First-principles data

PBE0-D3(BJ)/SMD//B3LYP-D4 run on wet-etch step in which aqueous F⁻ breaks the Ti-O bond of the TiO2 cluster model Ti(OH)2F-OTi(OH)3, 3 extra explicit H2O, [etchant] = 1 M, incoming ligand coordinates to the metal first (remark: this method missed its lab check; includes the metal's uptake of water; the metal may hold too few waters; forms with a further bridge, which can be much lower, were left out) finished: free energy of the product complex with respect to the isolated reactants at 25 °C = 6.9 kJ/mol